Simulation summary

compound; system; functional; remark; (0/-1) charge transition level above the VBM of GaAs [eV]
As vacancy decorated with 2 F near the interface of Al₂O₃ on an As-terminated GaAs(001) substrate; 0.7 Å deep in GaAs, interface 1, top As-terminated GaAs(001)/Al₂O₃ interface; HISS; "one site in one model; a metastable level in HSE06; the same calculation in HSE06 missed its lab check"; 0.93
vacancy on the Ga site near the interface of HfO₂ and GaAs (110); distance 3.3 Å into GaAs from interface 2, (110) lower face of GaAs meeting HfO₂, site coordinated by 4 As; DFT (r2SCAN); "one site in one model; one charge is only metastable; a broken-symmetry spin state; the same calculation in HSE06 missed its lab check"; -0.13